Simulation summary

Q: What does BEEF-vdW give for the point defect Hg_Sb in paraelectric ISSb (Pnma) (1-in-8 replacement) (remark: doubtful: it includes the strain energy of another functional's geometry)?
A: The substitution energy E_sub is 2.04 eV.

Task: estimate the PBEsol result for the (100) surface plane of tetragonal ordered CdS0.2Te0.8 (I-4m2) (6.8 Å thin film).
Answer: valence band maximum below the vacuum level 5.22 eV

Q: What does PBEsol give for monoclinic InPS2Se2 (C2)?
A: The smallest interatomic separation is 2.054 Å.

Q: What does PBEsol give for tetragonal intermetallic Ru4Rh5 (I4/mmm)?
A: The average volume per atom is 13.4 Å3/atom.

Task: estimate the HSE06 result for the point defect S_N (next to 1 In and 5 Sc) in tetragonal scandium indium nitride (Sc2InN3) (P4/mmm) (1-in-24 replacement) (remark: doubtful: it includes the strain energy of another functional's geometry).
Answer: substitution energy E_sub 1.37 eV

Task: estimate the PET-OMat-S (machine-learned potential) result for the point defect Ca_Mg (site 2 of 2) in orthorhombic magnesium sulfide (MgS) (Pmmn) (1-in-24 replacement).
Answer: substitution energy E_sub -0.79 eV

Task: estimate the HSE06 result for the point defect Br_I (3-fold site) in monoclinic rubidium beryllium iodide (RbBeI3) (C2/m) (1-in-18 replacement).
Answer: substitution energy E_sub -0.66 eV

Q: What does vdW-DF-C09 give for tetragonal intermetallic HfTiMoNi (P4mm)?
A: The electronic DOS in a window of about ±0.2 eV centered on the Fermi energy is 0.863 states/eV per atom and the ⟨v_F⟩ is 3.278 10⁵ m/s.

Q: What does HSE06 give for the (010) surface of Rb2HOCl (P21/m) (4.4 Å film)?
A: The calculated band gap E_g is 4.52 eV.

Task: estimate the PET-OMat-S (machine-learned potential) result for the point defect V_N^{0} (site 2 of 6) in orthorhombic gallium aluminum nitride (GaAl5N6) (Amm2) (pure-element reservoirs, 48-atom supercell).
Answer: E_f 4.19 eV

Task: estimate the PET-OMat-S (machine-learned potential) result for YCuP (P-6m2).
Answer: lowest zone-center optical phonon frequency (negative if imaginary) 103.3 cm⁻¹

Q: What does mBEEF give for monoclinic magnesium cadmium zinc telluride (MgCdZnTe3) (Cm)?
A: The electron band mass is 0.15 m0.

Q: What does LDA give for the point defect P_Zn in kesterite-type Cu2GeS4Zn (1-in-5 replacement)?
A: The net spin magnetisation per cell is 1 μB and the highest spin moment of any atom is 0.466 μB.

Task: estimate the MS0 result for tetragonal intermetallic V2Sn (I4/mmm) (remark: doubtful: it includes the strain energy of another functional's geometry).
Answer: formation energy from the elements -0.16 eV atom⁻¹

Q: What does PBEsol give for O substituting for N in V4N2PAs (P-6m2) (1 in 8)?
A: The substitution energy E_sub is -0.41 eV.

Task: estimate the HSE06 result for the point defect Te_Se^{0} in trigonal Ag2SeSrTe (P3m1) (pure-element reservoirs, 30-atom supercell) (remark: doubtful: it includes the strain energy of another functional's geometry).
Answer: E_f 0.36 eV

Task: estimate the PET-OMat-S (machine-learned potential) result for monoclinic S2Te2Zr5 (C2/m).
Answer: average volume per atom 22.6 Å3/atom

Q: What does r²SCAN give for a neutral Kr interstitial in Cs2S (Pnma) (48-atom cell)?
A: The maximum displacement of a host atom from its unrelaxed position is 2.117 Å.

Task: estimate the HSE06 result for the (010) surface plane of orthorhombic strontium calcium telluride (SrCa2Te3) (Immm) (12.8 Å thin film).
Answer: avg. NN distance r_NN 3.189 Å, extent of the slab's atomic coordinates along the surface normal 9.937 Å and smallest interatomic separation 3.130 Å

Q: What does GAM give for Ga substituting for Pt in PtZn7 (Fm-3m) (1 in 4)?
A: The electronic DOS in a window of about ±0.4 eV centered on the Fermi energy is 0.321 states/eV per atom.

Task: estimate the r2SCAN+SOC result for the (010) surface plane of orthorhombic intermetallic LaZn2GaAl (Imm2) (10.5 Å thin film).
Answer: electronic DOS in a window of about ±0.2 eV centered on the Fermi energy 0.522 states/eV per atom

Task: estimate the PBEsol result for tetragonal AsCuFPb (P4/nmm).
Answer: average volume per atom 17.5 Å3/atom

Task: estimate the SCAN result for the point defect V_Si^{0} (site 5 of 5) in orthorhombic ordered Si0.5Ge0.5 (Imm2) (32-atom cell, Ge-rich growth conditions) (remark: doubtful: it includes the strain energy of another functional's geometry).
Answer: E_f 3.28 eV

Task: estimate the HSE06+D3 result for a free-standing 2D crystal of orthorhombic PPdS (Pbcn) (1 monolayer).
Answer: cleavage energy 0.43 J/m2

Task: estimate the r²SCAN result for the (10-10) surface plane of hexagonal AsBa3Na3Sb2 (P-62m) (7.2 Å thin film).
Answer: valence band maximum below the vacuum level 2.94 eV

Q: What does PBEsol+DMFT give for monoclinic Fe2N3Pt3Ti6V (C2/m)?
A: The largest long-lived d-shell local moment in the paramagnetic state is 1.153 μB, the largest equal-time local magnetic moment of any d shell is 2.118 μB and the quasiparticle mass renormalisation is 1.784.

Q: What does SevenNet-l3i5 (machine-learned potential) give for Mg substituting for Ag in Ba5Ag (P4/mmm) (1 in 4)?
A: The substitution energy E_sub is 0.60 eV.

Task: estimate the HSE06 result for the point defect Bi_Si in monoclinic Pt3Si (1-in-8 replacement).
Answer: electronic DOS in a window of about ±0.4 eV centered on the Fermi energy 0.216 states/eV per atom

Q: What does r2SCAN+SOC give for the point defect V_Zr^{0} (3-fold site) in orthorhombic zirconium indium nitride (Zr4InN2) (Cmcm) (28 atoms per supercell)?
A: The electronic DOS in a window of about ±0.4 eV centered on the Fermi energy is 0.384 states/eV per atom.

Task: estimate the r²SCAN result for the (11-20) surface plane of trigonal C4SiTaZr2 (P3m1) (6.8 Å thin film).
Answer: valence band maximum below the vacuum level 3.40 eV

Q: What does HSE06 give for the (10-10) surface plane of hexagonal intermetallic ScAu5 (P-62m) (17.3 Å thin film)?
A: The calculated band gap E_g is 0.00 eV.

Q: What does HSE06+D3 give for Zr2Sn3Se10 (C2/m)?
A: The calculated direct band gap is 1.512 eV.